First-principles data

| Compound | Case | Method | Remark | Isotropic ⁹¹Zr hyperfine coupling a [MHz] |
|---|---|---|---|---|
| monoclinic zirconium(IV) oxide | V_O, charge +1, spin 1/2, on the O site with 3 Zr at a mean 2.09 Å, about C1 symmetry, nucleus: Zr with 6 O at 2.05 to 2.17 Å, 4.15 Å from the atom with the most spin | DD-PBE0 on HSE06 geometries | hardly checked against measurements for such a metal; much of the isotropic part may be the PAW potential's error; the isotropic part is numerically unsure by about 3 MHz; the orbital term is left out, and may be large; the isotropic part lacks core polarization | -51.7 |